| crystal | space group | case | expt. | method | remark | static permittivity |
|---|---|---|---|---|---|---|
| trigonal Mg2SiO4 | P-3m1 | biaxial ε∥ = +1%, (0001) plane | unstrained Mg2SiO4 (forsterite, orthorhombic, Pnma): static permittivity 6.2 | r2SCAN+D3(BJ)-ATM | - | 7.7 |
| orthorhombic ordered Cd0.25Zn0.75Te0.5S0.5 | Amm2 | - | - | r²SCAN | doubtful | 10.3 |